{"formula": "V_Si(H)_4 complex in the near-interface region of HfO2 on Si(001)", "case": "3.1 Å into the Si from interface 1, the upper (001) face of Si against HfO2", "xc": "r2SCAN", "remark": "one site in one model; this method missed its lab check", "Si-H bond length, charge state 0 [angstrom]": 1.483, "harmonic-approximation Si-H stretch wavenumber ν̃ at q = 0 [cm-1]": 2224, "anharmonic Si–H stretching frequency, charge state 0 [cm-1]": 2151, "harmonic Si–D stretching frequency, charge state 0 [cm-1]": 1600, "anharmonic stretch wavenumber of the Si-D bond, charge 0 [cm-1]": 1562}
{"formula": "Si vacancy plus 3 H near the interface of SiO2 on Si0.75Ge0.25(001) pseudomorphic to Si", "case": "3.5 Å into the Si0.75Ge0.25 from interface 1", "xc": "r2SCAN", "remark": "one site in one model; this method missed its lab check", "Si-H bond length, charge state 0 [angstrom]": 1.484, "harmonic-approximation Si-H stretch wavenumber ν̃ at q = 0 [cm-1]": 2187, "anharmonic Si–H stretching frequency, charge state 0 [cm-1]": 2099, "harmonic Si–D stretching frequency, charge state 0 [cm-1]": 1573, "anharmonic stretch wavenumber of the Si-D bond, charge 0 [cm-1]": 1529}